Computed values

Calculations on CsAuCuCl3 (Ama2) with PBEsol+U yield a calculated lowest direct bandgap of 1.430 eV.

Calculations on rhombohedral MgSnN2 (R3m) with DFT (LDA) yield a V/N of 14.0 Å^3/atom.

Calculations on trigonal TaWC2 (P3m1) (-3.6% uniaxial strain along [1-100], other dimensions held) with DFT-r2SCAN (remark: doubtful) yield an energy difference ΔE with respect to the unstrained lattice of 16.73 meV atom⁻¹.

Calculations on tetragonal WAs (I41md) with SCAN yield a ΔHf of 0.22 eV per atom.